Simulation summary

Calculations on TlMnCl3 (Pnma) with r²SCAN+U+rVV10 yield a one-dimensional rms displacement of Tl atoms at 298 K of 0.164 Å, a one-dimensional rms displacement of Mn atoms at 298 K of 0.129 Å and a one-dimensional rms displacement of Cl atoms at 298 K of 0.134 Å.